Computed values

Crystal & Symmetry & Case & Method & Remark & Total energy with respect to the P2/m-ordered phase [meV per atom] \\
\hline
ZrSnPt2Se8 & P1 & - & HSE06 & doubtful: it includes the strain energy of another functional's geometry & -19.20 \\
TaNbC₂ & P2/m & P4/mmm order & PET-MAD-S 1.6 (machine-learned potential) & - & 4.042 \\